{"compound": "Sr3Pt4Si2", "space_group": "C2/m, No. 12", "method": "r²SCAN", "hyperbolic window width [eV]": 0.34, "mean interband ε″ (800–2500 nm)": 31}
{"compound": "BaLa3", "space_group": "P4/mmm, No. 123", "method": "r²SCAN", "hyperbolic window width [eV]": 0.00, "mean interband ε″ (800–2500 nm)": 46}
{"compound": "CoNiZn2", "space_group": "Cmmm, No. 65", "method": "r²SCAN", "hyperbolic window width [eV]": 0.00, "mean interband ε″ (800–2500 nm)": 31}
{"compound": "La2MgIn3", "space_group": "Fmmm, No. 69", "method": "r²SCAN", "hyperbolic window width [eV]": 0.00, "mean interband ε″ (800–2500 nm)": 27}
{"compound": "Cu3Al", "space_group": "Immm, No. 71", "method": "r²SCAN", "hyperbolic window width [eV]": 0.00, "mean interband ε″ (800–2500 nm)": 14}
{"compound": "HfNb2Mo8", "space_group": "C2/m, No. 12", "method": "r²SCAN", "hyperbolic window width [eV]": 0.00, "mean interband ε″ (800–2500 nm)": 46}
{"compound": "Ca2Pd4CuSb3", "space_group": "P-4m2, No. 115", "method": "r²SCAN", "hyperbolic window width [eV]": 0.00, "mean interband ε″ (800–2500 nm)": 28}
{"compound": "LaPd2Si2", "space_group": "P4/nmm, No. 129", "method": "r²SCAN", "hyperbolic window width [eV]": 0.00, "mean interband ε″ (800–2500 nm)": 31}
{"compound": "Zr4RhPd3", "space_group": "Pm, No. 6", "method": "r²SCAN", "hyperbolic window width [eV]": 0.00, "mean interband ε″ (800–2500 nm)": 38}
{"compound": "Nb6C5O", "space_group": "C2/m, No. 12", "method": "r²SCAN", "hyperbolic window width [eV]": 0.00, "mean interband ε″ (800–2500 nm)": 50}
{"compound": "MoBe12", "space_group": "I4/mmm", "method": "r²SCAN", "hyperbolic window width [eV]": 0.00, "mean interband ε″ (800–2500 nm)": 39}
{"compound": "La4BiPSe2", "space_group": "P2/m, No. 10", "method": "r2SCAN+rVV10", "hyperbolic window width [eV]": 0.00, "mean interband ε″ (800–2500 nm)": 4.8}
{"compound": "YMg4Rh5", "space_group": "P4/mmm", "method": "r²SCAN", "hyperbolic window width [eV]": 0.00, "mean interband ε″ (800–2500 nm)": 26}
{"compound": "Sc5TaIr6", "space_group": "Immm, No. 71", "method": "r²SCAN", "hyperbolic window width [eV]": 0.00, "mean interband ε″ (800–2500 nm)": 30}
{"compound": "LaPtAu4", "space_group": "R3m, No. 160", "method": "r²SCAN", "hyperbolic window width [eV]": 0.00, "mean interband ε″ (800–2500 nm)": 26}
{"compound": "Sr2PdGa10", "space_group": "I4/mmm, No. 139", "method": "r²SCAN", "hyperbolic window width [eV]": 0.00, "mean interband ε″ (800–2500 nm)": 36}
{"compound": "SrAl", "space_group": "Cmcm, No. 63", "method": "r²SCAN", "hyperbolic window width [eV]": 0.00, "mean interband ε″ (800–2500 nm)": 19}
{"compound": "SrGaSn", "space_group": "P-6m2, No. 187", "method": "r²SCAN", "hyperbolic window width [eV]": 0.00, "mean interband ε″ (800–2500 nm)": 14}
{"compound": "SrAu", "space_group": "P21/m, No. 11", "method": "r²SCAN", "hyperbolic window width [eV]": 0.00, "mean interband ε″ (800–2500 nm)": 31}
{"compound": "Y2Mg3Cu9", "space_group": "C222, No. 21", "method": "r²SCAN", "hyperbolic window width [eV]": 0.00, "mean interband ε″ (800–2500 nm)": 44}
{"compound": "BaCaZn2Ga2", "space_group": "P-3m1, No. 164", "method": "r²SCAN", "hyperbolic window width [eV]": 0.00, "mean interband ε″ (800–2500 nm)": 22}
{"compound": "LaScPd2", "space_group": "R-3m, No. 166", "method": "r²SCAN", "hyperbolic window width [eV]": 0.00, "mean interband ε″ (800–2500 nm)": 28}
{"compound": "SmCu2Si2", "space_group": "I4/mmm", "method": "r²SCAN", "hyperbolic window width [eV]": 0.00, "mean interband ε″ (800–2500 nm)": 16}
{"compound": "Y2Ag3Zn", "space_group": "Pmm2, No. 25", "method": "r²SCAN", "hyperbolic window width [eV]": 0.00, "mean interband ε″ (800–2500 nm)": 43}